Computed values

Co4NbSc in #216 | optPBE-vdW | volume: 13 Å³ per atom
Sn2ZrS4Se2 in #156, under an applied pressure of 3 GPa | PET-OMat-S+D3(BJ) (machine-learned potential) | lowest optical phonon at the zone centre (negative if imaginary): 33.54 cm⁻¹
Pb2BaS3 in #164 | LDA | theoretical band gap: 0.9 eV
Ga4ZnMgO8 in #216 | LDA (remark: doubtful: it includes the strain energy of another functional's geometry) | formation energy: -2.4 eV per atom
In3GaAl2P6 in P3m1 | SCAN0 | theoretical smallest direct gap: 2.600 eV
rhombohedral potassium niobium oxide, biaxial ε_∥ = -2%, (0001) plane | r²SCAN | strain normal to the (0001) plane: 1.223 %
Cu2Mg2Ba3P4 in #164 | GGA-PBEsol | formation energy: -0.9 eV per atom
barium bismuth oxyborate in #12 | GGA-PBEsol (remark: doubtful) | hole mass (harmonic mean over directions): 2.496 m_e
WAg2Ni in Pmmm | SOGGA | lowest optical phonon at the zone centre (negative if imaginary): 22.59 cm⁻¹
Pd2PtTi in #123 | HSE06 | formation energy: -0.9 eV per atom
Sn2ZnO2Cl2 in C2/m | r²SCAN | theoretical smallest direct gap: 2.857 eV
Ta2Ba2O7 in #74, shear strain of +2.4% between the [001] and [010] directions | vdW-DF2 | theoretical band gap: 2.9 eV
Zn2Ba2Sb2O in #194 | PET-OMAD-S (machine-learned potential) | volume: 26 Å³ per atom
WCrCl5F in #1 | r²SCAN (remark: not the ground state) | density of states within about 0.4 eV of the Fermi level: 0.508 states/eV per atom | spin polarisation near the Fermi level: -19.90 % | largest spin moment on one atom: 3.029 μB
Ni3Sn-type lanthanum trialuminide | GGA-PBEsol | resistivity at 300 K: 25 μΩ cm
LaAg2GeSi in I4mm | HISS (remark: without LO-TO splitting) | highest zone-center phonon frequency: 369 cm⁻¹